Task: estimate the PBEsol result for SrN2 in I4/mmm (on the lattice of CaN2).
Answer: DOS near EF (about ±0.2 eV) 0.409 states/eV per atom and average band velocity magnitude at EF 6.275 10⁵ m/s

Task: estimate the LDA result for ordered Cd0.5Zn0.5S in Cm (-0.5% uniaxial strain along [001]).
Answer: hole effective mass mh* harmonically averaged over directions 0.332 m_0, strain energy 0.121 meV atom⁻¹ and uniaxial normal stress (compression negative) -0.362 GPa